With finite-field PBEsol, we obtain for those unreacted O-H bonds that were held in place (5 per cell) around the step O-HfCl2(OH)* + H2O → O-HfCl(OH)2* + HCl (earlier: HfCl4 binds at O-H and loses Cl as HCl, then H2O replaces the grafted group's Cl with OH, releasing HCl) on Q³ α-cristobalite SiO2(101) surface (4.9 SiOH nm⁻²) (cell area 1.6 nm²) (remark: not checked against measurements; each bond is taken as a local mode) a summed infrared intensity of their stretches (before the step, field normal to the surface) of 211 km/mol. Calculations on those unreacted Si-H bonds that were held in place (8 per cell) around the step SiH3Cl(g) → SiH3* + Cl* (at two bonded surface atoms (bare Si and bare Si)) on Si(110) covered with hydrogen except at the reacting site (cell area 1.3 nm²) with finite-field PBEsol (remark: not checked against measurements; the product may have lower forms; each bond is taken as a local mode) yield a summed infrared intensity of their stretches (after the step, field normal to the surface) of 42 km/mol.